an As vacancy near the interface of Al2O3 on As-terminated GaAs(001), 6.5 Å into the GaAs from interface 1, the upper As-terminated (001) face of GaAs against Al2O3, at a site bonded to 4 Ga
functional: hybrid DFT (HSE06)
remark: one site in one model; the defect moves or rebonds away from this site; not converged with the cell's size; this method missed its lab check
transition level above valence band of GaAs (-1/-3): 0.82 eV
transition level below conduction band of GaAs (-1/-3): 0.43 eV
transition level above valence band of amorphous Al2O3 (-1/-3): 4.76 eV
transition level below conduction band of amorphous Al2O3 (-1/-3): 0.68 eV

gas-phase dissociative electron attachment e⁻ + La(NH2)(OiPr)2 → La(NH2)(OiPr) + OiPr⁻
functional: B2GP-PLYP-D3(BJ)//ωB97X-D3(BJ)
remark: not checked against measurements
thermochemical threshold energy at 0 K: 3.00 eV

F in an interstitial site at the Si-terminated CoSi₂(111)–Ti(0001) coincidence boundary, one solute atom per 0.86 nm², matched at 7:12 surface cells, rotated by 10.9°, Ti strained by -2.2% and -2.2%
functional: DFT (r2SCAN)
remark: not checked against measurements; an idealized interface, with no sites tried inside the Ti; the partner has distorted; the fracture surfaces are metastable; the host has moments that may be an artifact; the interface was relaxed in a higher electronic state; the conductor would break within itself first
free-surface segregation energy from its most stable form, which pushes one Co off its site into an interstice, in bulk CoSi2 (negative if bound) (solute on the Ti fracture surface): -4.96 eV

interstitial nitrogen near the interface between amorphous Al₂O₃ and the underlying amorphous InGaZnO₄, 1.1 Å into the amorphous InGaZnO4 from interface 1, bonded to 1 Ga + 2 O at charge +3, bonded to 1 Al + 1 Ga + 1 O + 1 Zn at charge -1
functional: hybrid DFT (HSE06)
remark: one site in one model; a metastable level; the glass itself may hold the carrier; a lower electronic state wasn't relaxed; this method missed its lab check; includes rebonding
vertical level above valence band of amorphous InGaZnO4 (charge +1 to +2): 0.19 eV
relaxation energy after the vertical transition (charge +1 to +2): 1.64 eV
mass-weighted displacement ΔQ between the charge states (+2/+1): 9.1 amu^½ Å